Crystal & Space group & Functional & Average bond length from Li to its 8 closest atoms [Å] \\
\hline
Pd$_{4}$La$_{2}$MgLi$_{3}$ & C222 & r²SCAN & 2.752 \\